Computed values

Task: estimate the PBEsol result for Bi$_2$Eu$_3$ [R$\bar{3}$c].
Answer: Debye temperature from elastic constants 78.50 K

Task: estimate the r2SCAN result for Zr$_3$CdO [Cmcm] (on the lattice of MgZr3O).
Answer: Debye temperature from elastic constants 376.0 K

Task: estimate the PET-OMAD-S (machine-learned potential) result for Ga5Al3PSb7 [Pmm2].
Answer: Debye temperature from elastic constants 260.4 K

Task: estimate the r2SCAN result for Ag$_3$Mn [Pm$\bar{3}$m] (remark: not the ground state).
Answer: Debye temperature from elastic constants 246.0 K

Q: What does GFN1-xTB (tight binding) give for WC-type ZrSe [P$\bar{6}$m2]?
A: The Debye temperature from elastic constants is 245.3 K.

Q: What does MACE-MPA-0 (machine-learned potential) give for MgBi2O6 [P-421m]?
A: The Debye temperature from elastic constants is 347.9 K.

Q: What does PBEsol give for ordered Mg$_{0.5}$Zn$_{0.5}$LaGe [Immm] (on the lattice of MgZnLa2Sn2)?
A: The Debye temperature from elastic constants is 260.1 K.

Q: What does PET-OMat-S (machine-learned potential) give for Zn$_4$IrFe [C2/m]?
A: The Debye temperature from elastic constants is 312.4 K.